- Cd2Zn2SSe3 (P3m1, No. 156): Stillinger-Weber (force field) (remark: without LO-TO splitting) highest zone-center phonon 421 cm-1
- Ti3GaAl2 (Cmmm, No. 65): LDA density of states within about 0.2 eV of the Fermi level 0.835 states/eV per atom
- ZrPt2S5Se (Cm, No. 8): r2SCAN+rVV10 lowest optical phonon at the zone centre (negative if imaginary) 44.32 cm⁻¹
- AgAlSiS4 (I-4, No. 82): PBEsol lowest optical phonon at the zone centre (negative if imaginary) 64.92 cm⁻¹, mean electronic relative permittivity 5.700, long-wavelength refractive index (mean over directions) 2.388, birefringence (extraordinary less ordinary index) 0.000
- ScCuSi (P63/mmc), -0.8% biaxial strain in the (0001) plane: r2SCAN-L theoretical band gap 0.0 eV
- Lu2Hf2O7 pyrochlore: r2SCAN (remark: doubtful) hole mass (harmonic mean over directions) 0.783 m_e
- V8Rh (I4/mmm, No. 139): PBEsol lowest optical phonon at the zone centre (negative if imaginary) 148.1 cm⁻¹
- SnVGe2 (Pmc21): HISS theoretical band gap 0.0 eV
- Ag6P2O6SeS (R3): PBEsol (remark: doubtful) static dielectric constant 11
- YRu2Cu2C (P4/mmm, No. 123): r2SCAN volume 14 Å³/atom
- Sn4CGe3 (P3m1, No. 156): r2SCAN (remark: without LO-TO splitting) highest zone-center phonon 534 cm-1
- LiScAuAl (F-43m, No. 216), fixed LiScAuGa cell: r2SCAN mean distance to the nearest neighbour 2.763 Å, mean distance from the Al site to its 8 nearest neighbours 2.763 Å
- Li2AgAuTiS4 (I222): PBEsol (remark: doubtful: the cell and its end members may not have kept one structure) energy of mixing from Li2Ag2TiS4 and Li2Au2TiS4 in the I-42m structure -0.349 meV/atom
- Tl2GaAl2N5 (I-4m2, No. 119): HSE06 theoretical smallest direct gap 0.967 eV
- SrCuSi (P63/mmc): HSE06 lowest optical phonon at the zone centre (negative if imaginary) 82.58 cm⁻¹
- SnGe3O6 (R3, No. 146), 0.5 GPa: r2SCAN+rVV10 (remark: without LO-TO splitting) highest zone-center phonon 675 cm-1